compound & space group & system & theory & remark & result \\
\hline
Sc3Fe2Co6Ni & R-3m & - & PBEsol & doubtful & net magnetization 0.81 μB/atom \\
ZrYGe & I4/mmm, no. 139 & - & r2SCAN & - & computed electronic band gap 0.00 eV \\
In$_4$Pt$_3$IrSr$_2$ & P$\bar{4}$m2, no. 115 & same cell size and shape as Sr$_2$IrPt$_3$Al$_4$ & GAM & doubtful & density of states N(E) averaged over approximately E$_F$ ± 0.2 eV 0.396 states/eV per atom \\
Pb$_3$MgTeSe$_3$ & Pm, no. 6 & - & PBEsol & - & formation energy from the elements -0.62 eV/atom \\
Cs$_2$TeO$_2$F$_4$ & I4/mmm, no. 139 & - & TPSS & - & V/N 23.2 Å³/atom \\
Ga$_6$RuBa & P4/mmm, no. 123 & - & SevenNet-0 (machine-learned potential) & - & Hill-averaged shear modulus G$_H$ 13.05 GPa; modulus of elasticity (Hill average) 36.59 GPa; C$_{11}$ 84.32 GPa; C$_{12}$ 46.99 GPa; C$_{13}$ 52.32 GPa; C$_{33}$ 88.83 GPa \\
Cr$_4$BC & I422, no. 97 & - & MACE-MPA-0 (machine-learned potential) & - & C$_{44}$ 215.1 GPa; ν$_{VRH}$ 0.247; longitudinal acoustic velocity (polycrystalline average) 9.317 km/s; shear sound speed (polycrystalline) 5.403 km/s; θ$_D$ from elastic constants 860.1 K \\
BeCaO2 & I-42d & - & DD-PBE0 & - & computed smallest valence-to-conduction band gap at the same k-point 7.623 eV; median of the energy distribution of optical transitions 12.68 eV \\
Na2SrSe2 & P-3m1 & -1% biaxial strain in the (11-20) plane & PBEsol+D3(BJ) & - & V/N 25.6 Å³/atom \\
ordered Hf$_{0.25}$Zr$_{0.25}$Ti$_{0.5}$PdCuIn & I$\bar{4}$2m, no. 121 & same cell size and shape as HfZrTi$_2$Pd$_4$Cu$_4$Al$_4$ & PBEsol & - & density of states N(E) averaged over approximately E$_F$ ± 0.4 eV 0.418 states/eV per atom \\
Al4BP5 & R3m & - & PBEsol & - & V/N 18.7 Å³/atom \\
HfGe$_3$O$_8$ & Cc, no. 9 & - & HSE06 & - & energy relative to the ordered P2 structure 7.057 meV atom⁻¹ \\